Simulation summary

Crystal & Space group & Case & Functional & Remark & Result \\
\hline
Y2Si3Al3 & Pmmm & - & HSE & - & energy of formation -0.34 eV per atom \\
AuIn3As2Te2 & P-4m2 & under 8 GPa & GGA-PBEsol & - & lowest optical phonon at the zone centre (negative if imaginary) -27.26 cm⁻¹ \\
Ag2GeSeTe & P21/m & - & SCAN+rVV10 & doubtful: it includes the strain energy of another functional's geometry & energy of formation -0.04 eV per atom \\
BaSrCa2P2O & I4mm & -1% uniaxial strain along [001] & r²SCAN & - & volume 24.5 Å³ per atom \\